When Fe3Ni3Cd2C2 (P4mm, #99) is calculated with PET-OMat-S (machine-learned potential), the minimum optical phonon frequency ω_min at the Γ point (imaginary modes negative) is 94.84 1/cm.
When manganese dichloride (MnCl2) (R-3m, #166) (using the NiCl2 cell parameters) is calculated with DFT-LDA, the minimum optical phonon frequency ω_min at the Γ point (imaginary modes negative) is 165.8 1/cm.
We ran MACE-MPA-0 (machine-learned potential) on ordered LaAl0.5Ga0.5S3 (P4/mmm, #123) and found that its minimum optical phonon frequency ω_min at the Γ point (imaginary modes negative) is -107.2 1/cm.
When Y2CdSe4 (P3m1) (at 0.5 GPa) is calculated with SevenNet-0 (machine-learned potential), the minimum optical phonon frequency ω_min at the Γ point (imaginary modes negative) is -25.25 1/cm.
We ran MACE-MPA-0 (machine-learned potential) on CaTi2SnO6 (P4/mmm, #123) and found that its minimum optical phonon frequency ω_min at the Γ point (imaginary modes negative) is -177.7 1/cm.
When ordered GaTe0.5Se0.5 (Cm, #8) is calculated with PET-OMat-S+D3(BJ) (machine-learned potential), the minimum optical phonon frequency ω_min at the Γ point (imaginary modes negative) is 43.86 1/cm.
When Rb5CuSe3 (P-62m, #189) ((11-20) plane strained biaxially by +3%) is calculated with GGA-PBE, the minimum optical phonon frequency ω_min at the Γ point (imaginary modes negative) is 27.65 1/cm.
When ZnSnO2 (P4mm, #99) is calculated with PBE+D3(BJ), the minimum optical phonon frequency ω_min at the Γ point (imaginary modes negative) is 144.5 1/cm, the one-third of the trace of the high-frequency dielectric tensor is 6.173 and the zero-frequency electronic refractive index (directional average) is 2.485.
When cubic perovskite strontium tin oxide is calculated with GGA-PBEsol, the minimum optical phonon frequency ω_min at the Γ point (imaginary modes negative) is 60.69 1/cm, the one-third of the trace of the high-frequency dielectric tensor is 4.304, the zero-frequency electronic refractive index (directional average) is 2.075 and the birefringence Δn (ne − no) is 0.000.
When hafnium(IV) telluride (HfTe2) (P-3m1, #164) (-4.5% axial strain along [1-100] at fixed cross-section) is calculated with PBE+D3(BJ), the minimum optical phonon frequency ω_min at the Γ point (imaginary modes negative) is 104.7 1/cm.
We ran GGA-PBE on L10 PtPd (P4/mmm) (+0.75% biaxial strain in the (001) plane) and found that its minimum optical phonon frequency ω_min at the Γ point (imaginary modes negative) is 142.1 1/cm.
When InLiO (P4/mmm, #123) (biaxially strained by +1.6% in the (110) plane, cell otherwise fixed) is calculated with PET-MAD-S 1.6 (machine-learned potential), the minimum optical phonon frequency ω_min at the Γ point (imaginary modes negative) is 139.3 1/cm.
We ran Tersoff (force field) on ordered Ge0.625Si0.375 (P3m1, #156) (-2.4% axial strain along [11-20] at fixed cross-section) and found that its minimum optical phonon frequency ω_min at the Γ point (imaginary modes negative) is 79.12 1/cm.
When LaInSc2O6 (R32, #155) is calculated with MACE-MPA-0 (machine-learned potential), the minimum optical phonon frequency ω_min at the Γ point (imaginary modes negative) is -121.3 1/cm.
We ran PET-OMAD-S+D3(BJ) (machine-learned potential) on ordered MoS1.5Se0.5 (P3m1, #156) and found that its minimum optical phonon frequency ω_min at the Γ point (imaginary modes negative) is 37.89 1/cm.
When ordered AlP0.5As0.25Sb0.25 (Pmm2, #25) (+1% [010] uniaxial strain) is calculated with GFN1-xTB (tight binding), the minimum optical phonon frequency ω_min at the Γ point (imaginary modes negative) is 38.42 1/cm.
We ran GGA-PBE on ordered Al0.75In0.25P (Amm2, #38) (+1.5% [100] uniaxial strain) and found that its minimum optical phonon frequency ω_min at the Γ point (imaginary modes negative) is 68.36 1/cm.
When antimony(III) sulfide (Sb2S3) (R-3m, #166) is calculated with PBE+D3(BJ), the minimum optical phonon frequency ω_min at the Γ point (imaginary modes negative) is 56.41 1/cm.
When ordered MgZr0.5Ti0.5O3 (P4/mmm, #123) (at a pressure of 5 GPa) is calculated with GGA-PBE, the minimum optical phonon frequency ω_min at the Γ point (imaginary modes negative) is -314.7 1/cm.
We ran MACE-MPA-0 (machine-learned potential) on SrInSn (P63/mmc, #194) and found that its minimum optical phonon frequency ω_min at the Γ point (imaginary modes negative) is 32.21 1/cm.
We ran r²SCAN on kotulskite (PdTe) (P63/mmc) and found that its minimum optical phonon frequency ω_min at the Γ point (imaginary modes negative) is 72.99 1/cm.
We ran revPBE on hexagonal cadmium(II) telluride ((0001) plane strained biaxially by +1%) and found that its minimum optical phonon frequency ω_min at the Γ point (imaginary modes negative) is 29.75 1/cm.
We ran PET-OMat-S (machine-learned potential) on Mn3SeO6 (R3, #146) and found that its minimum optical phonon frequency ω_min at the Γ point (imaginary modes negative) is 120.8 1/cm.
When HfPN3 (Amm2, #38) is calculated with vdW-DF-cx, the minimum optical phonon frequency ω_min at the Γ point (imaginary modes negative) is -69.22 1/cm.
We ran DFT-LDA on boron nitride (BN) (Fmm2, #42) ((010) plane strained biaxially by -2.4%) and found that its minimum optical phonon frequency ω_min at the Γ point (imaginary modes negative) is 705.5 1/cm.
We ran PBE+D4 on indium(II) telluride (InTe) (P-6m2, #187) ((0001) plane strained biaxially by +1.5%) and found that its minimum optical phonon frequency ω_min at the Γ point (imaginary modes negative) is 11.73 1/cm.
We ran AM05 on tetragonal BaTiO3 (P4mm) (at 8 GPa) and found that its minimum optical phonon frequency ω_min at the Γ point (imaginary modes negative) is -79.42 1/cm.
When Zn2SbBr (R3m, #160) is calculated with DFT-LDA, the minimum optical phonon frequency ω_min at the Γ point (imaginary modes negative) is 28.86 1/cm.
When AlGaSb2 (P-4m2) is calculated with GGA-PBE, the minimum optical phonon frequency ω_min at the Γ point (imaginary modes negative) is 60.18 1/cm.
When zincblende gallium(III) arsenide ([110], [001] shear strain component = +4.5%) is calculated with GGA-PBEsol, the minimum optical phonon frequency ω_min at the Γ point (imaginary modes negative) is 256.5 1/cm.
We ran SevenNet-l3i5 (machine-learned potential) on Na4H3F (P4/mmm, #123) and found that its minimum optical phonon frequency ω_min at the Γ point (imaginary modes negative) is 92.72 1/cm.
We ran PBE+D3(BJ) on MoSeTe (P-6m2, #187) and found that its minimum optical phonon frequency ω_min at the Γ point (imaginary modes negative) is 31.36 1/cm.